Calculated properties

Zn6ScY (No. 123), neutral Y-on-Sc antisite defect, 32-atom cell, from the pure elements by DFT-PBEsol → formation energy 0.04 eV
PtRh9Ru2 (No. 123), neutral vacant Rh site (site 1 of 4), 48-atom cell, from the pure elements by DFT (r2SCAN) → formation energy 1.79 eV
Al6Ni (No. 148), neutral vacant Al site, 63-atom cell, Ni-rich by DFT-PBEsol → formation energy 0.60 eV
In5PAsSb3 (No. 44), neutral vacant In site (site 3 of 5), 30-atom cell, from the pure elements by DFT-PBEsol → formation energy 2.07 eV
Ru3Nb5 (No. 123), neutral Nb-on-Ru antisite defect (site 1 of 2), 32-atom cell, Ru-rich by hybrid DFT (HSE06) (remark: doubtful: it includes the strain energy of another functional's geometry) → formation energy 0.09 eV
AlInLa (No. 187), neutral Al-on-La antisite defect, 36-atom cell, from the pure elements by DFT-PBEsol (remark: doubtful: the cell's symmetry or starting geometry may have kept it from a lower structure) → formation energy 2.31 eV
Th2NAsO (No. 156), neutral vacant N site, 30-atom cell, from the pure elements by MS-B86bl (remark: doubtful: it includes the strain energy of another functional's geometry) → formation energy 3.33 eV
LiSr2AgO4 (P4/mmm), neutral Ag-on-Li antisite, 32-atom cell, from the pure elements by DFT (r2SCAN) → formation energy 3.17 eV
SrAuBi (P63mc), neutral Au vacancy, 24-atom cell, from the pure elements by DFT (r2SCAN) (remark: doubtful) → formation energy 0.56 eV
PdPt3Ca2Si4 (No. 21), neutral vacant Pt site (5-fold site), 30-atom cell, from the pure elements by SCAN+rVV10 (remark: doubtful: it includes the strain energy of another functional's geometry) → formation energy 4.30 eV
Zr2RuPt3Si4 (P-4m2), neutral Ru-on-Pt antisite (4-fold site), 30-atom cell, from the pure elements by DFT (r2SCAN) → formation energy 1.07 eV
Zn5CdSeTe5 (No. 156), neutral interstitial F atom, 36-atom cell, from the pure elements by DFT (r2SCAN) → formation energy -2.02 eV